Computed values

InGaZnO4 (amorphous), O atom (neighbours Ga at 1.85 Å (which has 4 O), In at 2.12 Å (5 O), In at 2.15 Å (5 O); 3.6 Å from the defect) at an O vacancy (charge 0; the missing O was bonded to 3 In and 1 Ga; nearest metals Ga at 1.4 Å, In at 1.9 Å, In at 2.2 Å, In at 2.6 Å and Ga at 3.4 Å), 1 eV broadening, energy scale calibrated to ZnO's measured peak / LAK with a full core hole on r2SCAN geometries (remark: not checked against measurements; a learned potential made the glass) / peak cross-section of the O K-edge absorption (1st of 2 peaks): 0.98 Mb / peak cross-section of the O K-edge absorption (2nd of 2 peaks): 0.84 Mb